zinc-blende boron nitride, V<sub>N</sub>, charge +2, spin 1/2, about Td symmetry, nucleus: B with 4 N at 1.55 to 1.57 Å, 2.57 Å from the atom with the most spin, mean of 12 alike by r²SCAN on HSE06 geometries (remark: the sign means little, as η is near 1) → boron-11 quadrupole coupling constant (QCC) 0.36 MHz
4H-silicon carbide, V<sub>C</sub>–B<sub>C</sub>, 4H polytype, charge 0, spin 1/2, on the quasi-cubic site of C and the quasi-cubic site of C, about C1 symmetry, nucleus: B with 4 Si at 1.92 to 1.96 Å, part of the defect, 3.53 Å from the atom with the most spin by r²SCAN on HSE06 geometries → boron-11 quadrupole coupling constant (QCC) 0.76 MHz, spin-up minus spin-down electron count in the atom's Voronoi cell 0.003 electrons